First-principles data

We ran r²SCAN+rVV10 on Ga$_4$Al$_2$Te$_3$S$_3$ (Cm) and found that its formation energy is -0.60 eV per atom.
We ran G0W0 from HSE06 with spin-orbit coupling on AgAsS (Pnma) (start: HSE06) and found that its G0W0 class margin is 0.91 eV and its E$_{inv}$ (G0W0, negative for inverted bands) is 0.91 eV.
When the (12-32) surface of MnTe6O13 (R-3) is calculated with r²SCAN+U, the surface energy γ is 0.41 J/m².
We ran r2SCAN on V$_8$WGe (R$\bar{3}$m) and found that its formation energy is -0.15 eV per atom.
We ran r²SCAN+rVV10 on LuAg$_3$Br$_6$ (P2/m) and found that its crystal density is 5.82 g/cc, its energy relative to the most stable decomposition products is 31 meV per atom and its E$_{coh}$ per atom is 3.35 eV per atom.
When MnPtSi$_2$ (P2$_1$/m) (double counting: fixed, bands: pbesol, kelvin: 600) is calculated with PBEsol+DMFT at 600 K with a fixed double counting, paramagnetic, the paramagnetic DMFT band gap is 0.0 eV, the mass enhancement m*/m from DFT+DMFT is 1.80, the Sommerfeld parameter γ per f.u. in dynamical mean-field theory (DMFT) is 12.3 mJ/(mol K²), the DMFT long-time local moment along one axis in the paramagnetic state, maximum over sites is 0.80 μ_B and the maximum instantaneous local moment along a single axis (DMFT) is 2.02 μ_B.
We ran r²SCAN+rVV10 on NaLaAu2As2 (Pnnm) and found that its bulk modulus is 71 GPa.
When ScGa5As (P2/m) is calculated with r2SCAN, the average volume per atom is 19.8 A^3/atom.